Relaxed structures from a DFT study of V on Si's site at the Si core of the Lomer edge dislocation in SiC (F-43m)

They can include metastable forms and reference structures, such as a clean host or a free molecule. Learned potentials proposed many of the starting structures, and made any amorphous part.

The defect in the dipole's cell (C280Si279V, charge -1, net moment 2 μB), relaxed in r2SCAN:
560
Lattice="15.3561 -15.482 -1.5404 15.3562 15.482 1.5401 0 0 12.3218" pbc="T T T"
Si 15.311 -13.823 -0.001
C 13.913 -12.653 0
C 16.961 -12.728 0
Si 15.747 -9.397 0
Si 18.826 -9.445 -0.001
Si 12.738 -9.319 0
Si 9.73 -9.206 0
C 20.436 -8.36 -0.001
C 14.276 -8.263 0
C 17.312 -8.303 0.002
C 8.189 -8.194 0
C 11.271 -8.207 0
Si 6.648 -5.158 0
Si 9.725 -5.157 0
Si 12.731 -5.065 -0.001
Si 15.729 -4.987 0
Si 18.82 -4.952 0
Si 21.966 -4.884 0
Si 25.122 -4.882 0
C 8.187 -4.176 0
C 5.174 -4.062 0.001
C 11.193 -4.052 -0.001
C 14.162 -3.903 0
C 17.214 -3.86 0
C 20.339 -3.793 0
C 26.747 -3.791 0
C 23.543 -3.694 0
Si 7.002 -1.039 0.002
Si 9.319 -1.016 -0.004
Si 4.162 -0.685 0.011
Si 12.189 -0.665 -0.001
Si 1.121 -0.584 0
Si 15.248 -0.58 0
Si 18.355 -0.516 0
Si 28.731 -0.516 0
Si 21.55 -0.366 0
Si 25.537 -0.365 0
C 5.807 0.311 0.068
C 15.063 -14.909 1.541
Si 14.074 -11.565 1.54
Si 17.122 -11.635 1.539
C 18.757 -10.561 1.541
C 15.663 -10.49 1.541
C 12.677 -10.374 1.54
Si 8.188 -7.18 1.54
Si 11.272 -7.185 1.54
Si 14.286 -7.193 1.54
Si 17.323 -7.193 1.54
Si 20.437 -7.212 1.539
Si 23.545 -7.214 1.54
C 6.641 -6.176 1.54
C 9.735 -6.175 1.54
C 12.776 -6.114 1.54
C 15.786 -6.08 1.541
C 18.868 -6.077 1.54
C 21.989 -6.038 1.54
Si 8.188 -3.174 1.541
Si 5.243 -3.019 1.542
Si 11.118 -3.006 1.538
Si 14.037 -2.816 1.54
Si 17.095 -2.758 1.54
Si 20.256 -2.669 1.54
Si 26.831 -2.667 1.54
Si 23.544 -2.539 1.54
C 6.77 -2.064 1.548
C 9.597 -2.038 1.536
C 3.909 -1.777 1.548
C 12.444 -1.753 1.539
C 15.464 -1.669 1.54
C 18.559 -1.612 1.54
C 28.524 -1.613 1.54
C 21.771 -1.481 1.54
C 25.314 -1.481 1.54
Si 6.181 1.402 1.534
Si 10.139 1.442 1.537
Si 3.037 1.588 1.535
Si 13.329 1.6 1.539
Si 16.419 1.662 1.54
Si 19.44 1.758 1.54
Si 27.648 1.757 1.54
Si 22.256 2.084 1.54
Si 24.833 2.085 1.54
C 8.223 2.411 1.534
C 4.76 2.652 1.545
C 11.605 2.658 1.54
C 14.768 2.758 1.541
C 17.818 2.829 1.54
C 20.703 3.047 1.54
C 26.386 3.048 1.54
C 23.544 3.321 1.54
Si 6.628 5.927 1.533
Si 9.769 5.953 1.544
Si 12.91 6.043 1.542
Si 15.988 6.086 1.541
Si 18.996 6.164 1.541
Si 22.004 6.276 1.54
C 8.192 7.108 1.54
C 11.31 7.139 1.545
C 14.423 7.18 1.542
C 17.457 7.218 1.541
C 20.463 7.275 1.54
Si 18.994 10.41 1.541
Si 12.913 10.535 1.541
Si 15.999 10.493 1.541
C 14.514 11.621 1.541
C 17.561 11.571 1.541
Si 15.313 -13.823 3.081
C 13.915 -12.653 3.081
C 16.966 -12.727 3.081
Si 15.747 -9.397 3.081
Si 18.826 -9.446 3.081
Si 12.738 -9.319 3.08
Si 9.73 -9.206 3.08
C 20.433 -8.358 3.081
C 14.276 -8.263 3.081
C 17.312 -8.304 3.081
C 8.189 -8.194 3.08
C 11.271 -8.207 3.08
Si 6.65 -5.16 3.081
Si 9.727 -5.16 3.081
Si 12.732 -5.066 3.08
Si 15.729 -4.987 3.08
Si 18.821 -4.952 3.081
Si 21.966 -4.884 3.081
Si 25.121 -4.882 3.081
C 8.191 -4.179 3.082
C 5.176 -4.064 3.083
C 11.195 -4.053 3.079
C 14.163 -3.903 3.08
C 17.215 -3.86 3.081
C 20.339 -3.793 3.081
C 26.747 -3.791 3.081
C 23.543 -3.694 3.081
Si 7.03 -1.042 3.081
Si 9.332 -1.032 3.079
Si 4.168 -0.688 3.081
Si 12.194 -0.672 3.08
Si 1.123 -0.586 3.08
Si 15.248 -0.581 3.08
Si 18.354 -0.516 3.081
Si 28.732 -0.517 3.08
Si 21.55 -0.366 3.081
Si 25.537 -0.366 3.081
C 5.885 0.369 3.096
C 10.48 0.38 3.08
C 2.791 0.509 3.081
C 13.578 0.517 3.081
C 16.666 0.576 3.081
C 19.762 0.672 3.081
C 27.325 0.672 3.081
C 22.726 1.067 3.081
C 24.363 1.068 3.081
Si 8.194 3.569 3.075
Si 4.903 3.755 3.079
Si 11.471 3.762 3.08
Si 14.61 3.851 3.08
Si 17.659 3.918 3.081
Si 20.61 4.1 3.081
Si 26.479 4.1 3.08
Si 23.545 4.287 3.08
C 6.598 4.774 3.079
C 9.786 4.787 3.082
C 12.976 4.923 3.081
C 16.07 4.993 3.081
C 19.056 5.107 3.081
C 22.015 5.269 3.081
C 25.075 5.269 3.08
Si 11.301 8.281 3.083
Si 14.408 8.29 3.082
Si 17.445 8.286 3.081
Si 20.46 8.297 3.081
C 9.744 9.446 3.081
C 12.867 9.41 3.082
C 15.943 9.398 3.081
C 18.953 9.362 3.081
Si 14.634 12.723 3.081
Si 17.683 12.654 3.085
C 16.259 13.807 3.081
C 15.063 -14.909 4.621
Si 14.074 -11.565 4.621
Si 17.122 -11.635 4.622
C 18.757 -10.561 4.62
C 15.663 -10.49 4.621
C 12.677 -10.374 4.621
Si 8.189 -7.181 4.621
Si 11.274 -7.185 4.621
Si 14.286 -7.193 4.621
Si 17.324 -7.193 4.621
Si 20.437 -7.212 4.622
Si 23.545 -7.214 4.622
C 6.642 -6.177 4.621
C 9.737 -6.177 4.621
C 12.777 -6.114 4.621
C 15.786 -6.08 4.62
C 18.868 -6.078 4.621
C 21.989 -6.039 4.621
Si 8.187 -3.173 4.621
Si 5.248 -3.02 4.621
Si 11.121 -3.01 4.621
Si 14.038 -2.818 4.621
Si 17.095 -2.759 4.621
Si 20.256 -2.669 4.621
Si 26.831 -2.667 4.621
Si 23.544 -2.54 4.621
C 6.769 -2.053 4.621
C 9.601 -2.043 4.621
C 3.922 -1.767 4.621
C 12.445 -1.754 4.621
C 15.465 -1.669 4.621
C 18.559 -1.612 4.621
C 28.526 -1.613 4.621
C 21.771 -1.481 4.621
C 25.315 -1.481 4.621
Si 6.226 1.428 4.621
Si 10.14 1.437 4.621
Si 3.045 1.592 4.621
Si 13.327 1.599 4.621
Si 16.418 1.662 4.621
Si 19.439 1.758 4.621
Si 27.649 1.757 4.621
Si 22.256 2.084 4.621
Si 24.833 2.085 4.621
C 8.195 2.408 4.621
C 4.775 2.653 4.621
C 11.599 2.657 4.621
C 14.765 2.758 4.621
C 17.817 2.829 4.621
C 20.702 3.047 4.621
C 26.387 3.048 4.621
C 23.544 3.321 4.621
Si 6.624 5.934 4.621
Si 9.757 5.943 4.621
Si 12.906 6.04 4.621
Si 15.985 6.085 4.621
Si 18.995 6.163 4.621
Si 22.004 6.276 4.621
C 8.189 7.107 4.621
C 11.303 7.132 4.621
C 14.42 7.178 4.621
C 17.456 7.216 4.621
C 20.462 7.274 4.621
Si 18.994 10.408 4.622
Si 12.913 10.535 4.621
Si 15.998 10.491 4.622
C 14.515 11.621 4.621
C 17.56 11.568 4.623
C 5.886 0.369 6.147
Si 15.311 -13.823 6.163
C 13.913 -12.653 6.161
C 16.961 -12.727 6.161
Si 15.747 -9.397 6.162
Si 18.827 -9.445 6.162
Si 12.738 -9.319 6.161
Si 9.73 -9.206 6.161
C 20.436 -8.36 6.163
C 14.276 -8.263 6.161
C 17.312 -8.302 6.159
C 8.189 -8.194 6.161
C 11.271 -8.207 6.161
Si 6.65 -5.16 6.161
Si 9.727 -5.16 6.161
Si 12.732 -5.067 6.162
Si 15.73 -4.987 6.161
Si 18.821 -4.952 6.162
Si 21.966 -4.884 6.162
Si 25.122 -4.882 6.161
C 8.191 -4.179 6.16
C 5.176 -4.064 6.159
C 11.195 -4.053 6.163
C 14.163 -3.903 6.162
C 17.215 -3.86 6.161
C 20.339 -3.793 6.161
C 26.747 -3.792 6.161
C 23.543 -3.694 6.161
Si 7.03 -1.042 6.161
Si 9.332 -1.032 6.163
Si 4.168 -0.688 6.162
Si 12.194 -0.672 6.162
Si 1.123 -0.586 6.162
Si 15.248 -0.581 6.161
Si 18.354 -0.516 6.161
Si 28.732 -0.517 6.161
Si 21.55 -0.366 6.161
Si 25.537 -0.366 6.161
C 10.48 0.38 6.162
C 2.792 0.509 6.161
C 13.578 0.517 6.161
C 16.666 0.576 6.161
C 19.762 0.672 6.161
C 27.325 0.672 6.161
C 22.726 1.067 6.161
C 24.363 1.068 6.161
Si 8.194 3.569 6.168
Si 4.903 3.755 6.164
Si 11.471 3.762 6.162
Si 14.61 3.851 6.162
Si 17.659 3.918 6.161
Si 20.611 4.1 6.161
Si 26.479 4.1 6.161
Si 23.545 4.287 6.161
C 6.598 4.774 6.164
C 9.786 4.787 6.161
C 12.976 4.923 6.161
C 16.07 4.993 6.161
C 19.056 5.107 6.161
C 22.015 5.269 6.161
C 25.075 5.269 6.161
Si 11.301 8.281 6.159
Si 14.408 8.289 6.16
Si 17.444 8.285 6.161
Si 20.46 8.296 6.161
C 9.744 9.446 6.161
C 12.867 9.41 6.16
C 15.942 9.396 6.161
C 18.953 9.36 6.161
Si 14.635 12.723 6.161
Si 17.686 12.655 6.161
C 16.263 13.808 6.161
C 15.056 -14.91 7.701
Si 14.073 -11.565 7.702
Si 17.122 -11.637 7.705
C 18.755 -10.556 7.696
C 15.662 -10.49 7.701
C 12.677 -10.374 7.701
Si 8.188 -7.181 7.702
Si 11.273 -7.185 7.702
Si 14.286 -7.194 7.702
Si 17.324 -7.194 7.701
Si 20.437 -7.212 7.703
Si 23.547 -7.214 7.702
C 6.642 -6.176 7.702
C 9.736 -6.175 7.702
C 12.776 -6.115 7.702
C 15.787 -6.081 7.702
C 18.868 -6.078 7.702
C 21.99 -6.039 7.702
Si 8.188 -3.174 7.701
Si 5.243 -3.019 7.7
Si 11.118 -3.006 7.704
Si 14.037 -2.817 7.702
Si 17.095 -2.758 7.701
Si 20.256 -2.669 7.701
Si 26.831 -2.668 7.701
Si 23.544 -2.54 7.701
C 6.771 -2.064 7.694
C 9.597 -2.038 7.707
C 3.909 -1.777 7.694
C 12.444 -1.753 7.703
C 15.464 -1.669 7.702
C 18.559 -1.612 7.701
C 28.524 -1.613 7.701
C 21.771 -1.481 7.701
C 25.315 -1.481 7.701
Si 6.181 1.402 7.708
Si 10.139 1.442 7.706
Si 3.037 1.588 7.707
Si 13.329 1.6 7.703
Si 16.419 1.662 7.702
Si 19.44 1.758 7.701
Si 27.648 1.757 7.702
Si 22.256 2.084 7.701
Si 24.833 2.085 7.701
C 8.223 2.41 7.709
C 4.76 2.652 7.697
C 11.605 2.658 7.702
C 14.768 2.758 7.702
C 17.818 2.829 7.701
C 20.703 3.047 7.701
C 26.386 3.048 7.701
C 23.544 3.321 7.701
Si 6.628 5.927 7.71
Si 9.769 5.953 7.698
Si 12.91 6.043 7.7
Si 15.987 6.086 7.701
Si 18.996 6.163 7.701
Si 22.004 6.276 7.701
C 8.192 7.107 7.702
C 11.31 7.139 7.697
C 14.423 7.179 7.7
C 17.457 7.217 7.701
C 20.463 7.275 7.701
Si 18.994 10.408 7.7
Si 12.912 10.534 7.701
Si 15.998 10.49 7.7
C 14.515 11.621 7.701
C 17.56 11.568 7.699
Si 15.309 -13.821 9.242
C 13.909 -12.654 9.242
C 16.95 -12.734 9.242
Si 15.747 -9.398 9.242
Si 18.828 -9.449 9.242
Si 12.738 -9.319 9.242
Si 9.73 -9.206 9.242
C 20.436 -8.36 9.242
C 14.276 -8.263 9.242
C 17.313 -8.305 9.242
C 8.189 -8.194 9.242
C 11.271 -8.207 9.242
Si 6.648 -5.158 9.242
Si 9.725 -5.158 9.242
Si 12.731 -5.066 9.242
Si 15.729 -4.987 9.242
Si 18.82 -4.952 9.242
Si 21.967 -4.884 9.242
Si 25.123 -4.882 9.242
C 8.187 -4.176 9.243
C 5.174 -4.062 9.241
C 11.193 -4.052 9.243
C 14.162 -3.903 9.242
C 17.214 -3.86 9.242
C 20.339 -3.793 9.242
C 26.748 -3.792 9.241
C 23.544 -3.694 9.241
Si 7.002 -1.039 9.239
Si 9.319 -1.015 9.246
Si 4.162 -0.685 9.232
Si 12.189 -0.665 9.243
Si 1.121 -0.584 9.242
Si 15.248 -0.58 9.242
Si 18.355 -0.516 9.242
Si 28.731 -0.516 9.242
Si 21.55 -0.366 9.241
Si 25.537 -0.365 9.241
C 5.807 0.311 9.174
C 10.483 0.388 9.247
C 2.775 0.504 9.242
C 13.581 0.517 9.242
C 16.667 0.576 9.242
C 19.762 0.672 9.242
C 27.322 0.671 9.241
C 22.725 1.067 9.241
C 24.362 1.068 9.241
Si 11.489 3.768 9.243
Si 14.618 3.852 9.242
Si 17.662 3.918 9.242
Si 20.612 4.1 9.242
Si 26.479 4.1 9.242
Si 23.545 4.287 9.242
C 6.612 4.761 9.25
C 9.815 4.812 9.23
C 12.989 4.929 9.24
C 16.075 4.994 9.241
C 19.058 5.108 9.242
C 22.016 5.27 9.242
C 25.075 5.27 9.242
Si 11.303 8.281 9.24
Si 14.41 8.29 9.241
Si 17.445 8.286 9.241
Si 20.46 8.297 9.241
C 9.745 9.446 9.241
C 12.868 9.41 9.241
C 15.944 9.399 9.241
C 18.953 9.362 9.241
Si 14.634 12.723 9.241
Si 17.683 12.653 9.238
C 16.259 13.807 9.241
Si 8.258 3.575 9.257
Si 4.896 3.736 9.256
C 15.056 -14.91 10.782
Si 14.073 -11.565 10.781
Si 17.121 -11.637 10.778
C 18.755 -10.556 10.788
C 15.662 -10.49 10.782
C 12.676 -10.374 10.782
Si 8.188 -7.18 10.782
Si 11.272 -7.185 10.782
Si 14.286 -7.194 10.782
Si 17.324 -7.194 10.782
Si 20.437 -7.212 10.781
Si 23.547 -7.214 10.781
C 6.641 -6.175 10.782
C 9.735 -6.175 10.782
C 12.776 -6.115 10.782
C 15.786 -6.081 10.782
C 18.868 -6.078 10.782
C 21.99 -6.039 10.782
Si 8.181 -3.168 10.782
Si 5.238 -3.016 10.782
Si 11.114 -3.003 10.782
Si 14.035 -2.815 10.782
Si 17.094 -2.758 10.782
Si 20.255 -2.669 10.782
Si 26.831 -2.667 10.782
Si 23.544 -2.54 10.782
C 6.761 -2.057 10.782
C 9.591 -2.035 10.782
C 3.912 -1.767 10.782
C 12.441 -1.752 10.782
C 15.463 -1.669 10.782
C 18.559 -1.612 10.782
C 28.524 -1.613 10.782
C 21.771 -1.481 10.782
C 25.314 -1.481 10.782
V 6.379 1.467 10.782
Si 10.162 1.488 10.782
Si 3.05 1.597 10.782
Si 13.339 1.608 10.782
Si 16.423 1.663 10.782
Si 19.442 1.758 10.782
Si 27.646 1.758 10.782
Si 22.256 2.085 10.782
Si 24.833 2.085 10.782
C 8.422 2.465 10.782
C 4.698 2.663 10.782
C 11.648 2.662 10.782
C 14.781 2.758 10.782
C 17.823 2.829 10.782
C 20.704 3.047 10.782
C 26.384 3.048 10.782
C 23.544 3.321 10.782
Si 6.63 5.926 10.782
Si 9.772 5.953 10.782
Si 12.914 6.043 10.782
Si 15.989 6.086 10.782
Si 18.997 6.164 10.782
Si 22.004 6.276 10.782
C 8.194 7.107 10.782
C 11.313 7.138 10.782
C 14.425 7.18 10.782
C 17.459 7.218 10.782
C 20.463 7.275 10.782
Si 18.994 10.41 10.781
Si 12.913 10.535 10.782
Si 15.999 10.493 10.782
C 14.514 11.621 10.782
C 17.561 11.571 10.781
C 10.482 0.388 12.318
C 2.775 0.504 12.323
C 13.581 0.517 12.321
C 16.667 0.576 12.322
C 19.762 0.672 12.322
C 27.322 0.671 12.322
C 22.725 1.067 12.322
C 24.362 1.068 12.322
Si 8.258 3.575 12.308
Si 4.895 3.736 12.308
Si 11.49 3.768 12.321
Si 14.618 3.852 12.322
Si 17.662 3.918 12.322
Si 20.612 4.1 12.322
Si 26.479 4.1 12.322
Si 23.545 4.287 12.322
C 6.612 4.761 12.315
C 9.815 4.812 12.334
C 12.989 4.929 12.324
C 16.075 4.994 12.323
C 19.058 5.108 12.322
C 22.015 5.269 12.322
C 25.074 5.27 12.322
Si 11.303 8.281 12.324
Si 14.41 8.291 12.323
Si 17.445 8.287 12.322
Si 20.46 8.298 12.322
C 9.745 9.446 12.322
C 12.868 9.41 12.323
C 15.944 9.399 12.322
C 18.953 9.363 12.322
Si 14.634 12.724 12.322
Si 17.686 12.659 12.322
C 16.257 13.807 12.322
